Calculated properties

compound, space group, case, functional, remark, result
triclinic K2SeSO8, #1, -, DFT-HSE06, doubtful: it relaxed to a cell whose proportions differ from the given one's by over 8%, "E_mix (ref. KSO4 and KSeO4, both P-1) 2.020 meV/atom"
La3Ag2Zn, -, "(110) film, ~11 Å thick ({110} of the parent cubic lattice)", PBEsol+D3(BJ)-ATM, -, theoretical bandgap 0.00 eV
In6N2P3As, Cm, "Si substituting for As, 1 in 4", HISS, doubtful, cell spin magnetic moment 1 Bohr magnetons
orthorhombic IrGe4, #68, -, optB88-vdW, -, DOS within ~0.2 eV of E_F 0.304 states/eV per atom
orthorhombic YWN2 (001) surface, #62, thickness t = 5.2 Å, BEEF-vdW, -, theoretical bandgap 0.00 eV
tetragonal BaCu2O2, #141, "Ti-for-Ba substitution (Ti_{Ba}), 10% Ti-doped", DFT-r2SCAN, -, average bond length at the dopant site (6 nearest neighbors) 2.107 angstrom; relative change in volume per atom -3.368 %
rhombohedral Ag2Cu4Al, #160, "Ni-for-Cu substitution (Ni_{Cu}) (site 3 of 4), 25% Ni-doped", DFT-r2SCAN, doubtful, cell spin magnetic moment 0.474 Bohr magnetons; largest on-site spin moment 0.489 Bohr magnetons
orthorhombic MgAsP, #33, -, DFT-PBEsol, -, K_0 50 GPa